Nowotny–Juza LiMgAs
functional: LDA
mean atomic volume: 18.8 A^3/atom